Simulation summary

Task: estimate the SCAN result for a neutral lithium-site vacancy (VLi) in Na₂LiTaS₄ (P-42m, no. 111) (calculated in a cell of 32 atoms).
Answer: theoretical widest DOS gap near the Fermi level E_F 3.208 eV and theoretical gap between the highest occupied and lowest unoccupied levels 0.000 eV

Task: estimate the DFT-PBEsol result for neutral silver on the chromium site (AgCr) in Ag₂CrO₂ (P-3m1, no. 164) (calculated in a cell of 35 atoms).
Answer: average DOS within approximately ±0.4 eV of the Fermi level 0.356 states/eV per atom, spin polarisation near the Fermi level 81.32 %, M_tot per cell 13.8 Bohr magnetons and largest atomic spin magnetic moment 2.020 Bohr magnetons

Q: What does DFT-PBEsol give for a neutral tellurium-site vacancy (VTe) (site 5 of 6) in Zn₇SeTe₆ (R3m, no. 160) (calculated in a cell of 42 atoms)?
A: The mean radial displacement of the defect's first coordination shell (positive outward) is -0.417 angstrom and the largest displacement magnitude among host-lattice atoms is 0.856 angstrom.

Task: estimate the rev-vdW-DF2 result for a 2D slab of PH₄Br (P4/nmm, no. 129) (layer count 2).
Answer: E_vac − E_CBM 3.67 eV

Task: estimate the DFT-PBEsol result for Sr3Zn2Sn4 (C2/m).
Answer: theoretical band gap 0.00 eV

Task: estimate the DFT (LDA) result for Nb₃Rh (110) (Fm-3m, no. 225) (9.0 Å thin film).
Answer: average DOS within approximately ±0.2 eV of the Fermi level 0.920 states/eV per atom

Task: estimate the DFT-HSE06 result for substitutional cadmium on the tin site (CdSn) in ZrIrSn (P-62c, no. 190) (1-in-12 replacement).
Answer: average DOS within approximately ±0.4 eV of the Fermi level 0.273 states/eV per atom

Task: estimate the DFT-PBEsol result for YTaN₂ (11-20) (P6₃/mmc, no. 194) (7.9 Å thin film).
Answer: theoretical band gap 0.00 eV

Task: estimate the PBEsol+DMFT result for MgCoAs (010) (Pnma, no. 62) (3.9 Å thin film).
Answer: theoretical band gap 0.00 eV

Task: estimate the rev-vdW-DF2 result for neutral magnesium on the palladium site (MgPd) in Mg₄PdAg₂ (R-3m, no. 166) (calculated in a cell of 28 atoms).
Answer: average DOS within approximately ±0.4 eV of the Fermi level 0.328 states/eV per atom

Task: estimate the DFT-HSE06 result for NaCoNi₂O₆ (C2/m, no. 12).
Answer: theoretical widest DOS gap near the Fermi level E_F 2.930 eV and theoretical gap between the highest occupied and lowest unoccupied levels 2.930 eV

Task: estimate the DFT-PBEsol result for neutral vanadium on the silicon site in Zr₂VSi₂ (P4/mbm, no. 127) (30-site supercell, all Δμ = 0 relative to the elemental phases).
Answer: defect formation energy 3.51 eV